Computed values

In3Al4P7 (R3m) (on the lattice of In3Al4As7) was studied in PET-OMat-S (machine-learned potential), where its lowest optical phonon at the zone centre (negative if imaginary) equals 38.48 cm⁻¹.
Within PET-MAD-S 1.6 (machine-learned potential), FrCsPb₂F₆ (Fm-3m, cubic) (-2.4% biaxial strain parallel to (111), zero out-of-plane strain) is found to have a lowest optical phonon at the zone centre (negative if imaginary) of -67.93 cm⁻¹.